DFT results

Q: What does r2SCAN give for orthorhombic copper zinc tin sulfide (space group Ama2, no. 40)?
A: The volumetric mass density is 4.564 g/cm^3, the mean nearest-neighbour distance is 2.302 angstrom, the a-axis lattice constant is 7.681 angstrom, the unit-cell edge length b is 7.719 angstrom and the c-axis length is 10.79 angstrom.
When Cu2ZnSnS4 (tetragonal) is measured, the density is 4.49 g/cm³ (directly measured).